Crystal; Space group; System; Method; Result
Mg6MnGa2 intermetallic; -; (10-10)-oriented film, about 14 Å thick, orientation given in the ordered crystal's axes, with aluminum in place of the outermost gallium; PBEsol; net spin moment 0.36 μ_B/atom
VIr3; P63/mmc; -; HSE06; "stiffness matrix element C33 746.7 GPa; stiffness matrix element C44 174.8 GPa; ν_VRH 0.257; longitudinal sound velocity v_l (polycrystalline) 5.862 km s⁻¹; transverse elastic wave velocity in the polycrystal 3.354 km s⁻¹; Θ_D (elastic) 465.3 K"
TaNiGe; Pnma; -; SG4; N(E) within ~0.4 eV of E_F 0.558 states/eV per atom
Ag2HgGeS2Se2; Fmm2; (110) surface, 11.5 Å film; r2SCAN; electron affinity χ 5.05 eV
Mg3WN3; Cmcm; (001) surface, 4.4 Å film; HSE06; calculated band gap E_g 0.58 eV
orthorhombic Ca6Zn5Sn intermetallic; No. 71; (100) face, 7.7 Å thick film; PBEsol; work function φ 3.23 eV
LuRh2 Laves phase; -; neutral N interstitial (N_i), Lu-rich case, periodic cell with 24 atoms; r2SCAN+SOC; defect formation enthalpy ΔH_f 0.89 eV
tetragonal AgCuZnGeTe4; No. 82; substitutional Ga impurity at the Zn site (Ga_Zn), site fraction 1/5; r2SCAN; N(E) within ~0.4 eV of E_F 0.175 states/eV per atom